YBiTiO5 (space group Pnma) by HSE06+D3 → magnetic moment per atom 0.00 μ_B/atom